{"compound": "perovskite manganese(II) titanate", "method": "r²SCAN+U and HSE06", "remark": "has imaginary modes", "electronic contribution to the dielectric constant": 5.77, "optical index n": 2.40, "Δn": 0.047, "below-bandgap Fresnel reflectance": 0.170, "electronic polarisability [Å³ per formula unit]": 7.58, "highest infrared-active longitudinal optical mode frequency [cm⁻¹]": 779, "experiment": "MnTiO3 (pyrophanite): refractive index 2.48 (at 589 nm, single listed index); MnTiO3 (pyrophanite, R-3): size of the birefringence 0.27 (at 589 nm)"}
{"compound": "strontium cobalt oxide (Sr6Co5O15)", "space_group": "C2, No. 5", "method": "HSE06", "electronic contribution to the dielectric constant": 4.80, "optical index n": 2.19, "Δn": 0.544, "below-bandgap Fresnel reflectance": 0.139, "electronic polarisability [Å³ per formula unit]": 43.6}
{"compound": "KTbS2", "space_group": "R-3m", "method": "r²SCAN+rVV10 and r²SCAN", "average longitudinal optical (LO) phonon energy [meV]": 36}
{"compound": "GeN4SiZn2", "space_group": "I-4, No. 82", "system": "at 600 kelvin", "method": "r²SCAN", "median mean free path of heat carriers [nm]": 150, "median speed of heat-carrying phonons [km/s]": 4.5, "median heat-carrier lifetime [ps]": 33}
{"compound": "CuBS2", "space_group": "I-42d", "method": "r²SCAN", "α_V/3 at room temperature [10⁻⁶/K]": 8.6, "average linear CTE (300–1000 K) [10⁻⁶/K]": 10.2, "mean linear CTE at room temperature (full QHA) [10⁻⁶/K]": 8.9, "mean Gruneisen coefficient γ(300 K)": 1.33, "thermal pressure coefficient at room temperature [MPa/K]": 3.1, "zero-point volume expansion [% of volume]": 0.81}
{"compound": "ordered In2.5Ga0.5F4", "space_group": "I-4, No. 82", "system": "holes in the valence band", "method": "HSE06+SOC", "Seebeck coefficient (1e+18 cm⁻³ doping, 600 K) [μV K⁻¹]": 817, "Seebeck coefficient (1e+19 cm⁻³ doping, 600 K) [μV K⁻¹]": 618, "Seebeck coefficient (1e+20 cm⁻³ doping, 600 K) [μV K⁻¹]": 420, "Seebeck coefficient (1e+21 cm⁻³ doping, 600 K) [μV K⁻¹]": 222}
{"compound": "Tutton salt Tl2Ni(SO4)2·6H2O", "method": "r²SCAN+U", "gravimetric heat capacity at constant volume (298 K) [kJ/(kg K)]": 0.540}
{"compound": "barium chromium oxide (Ba2CrO4)", "space_group": "P2_1/c, No. 14", "system": "at 300 kelvin", "method": "r²SCAN+U", "a-axis κ_ph within one 100 nm crystallite [W m⁻¹ K⁻¹]": 0.79, "κ_L along b in a single 100 nm grain [W m⁻¹ K⁻¹]": 1.1, "phonon thermal conductivity in the c direction inside one 100 nm grain [W m⁻¹ K⁻¹]": 0.72}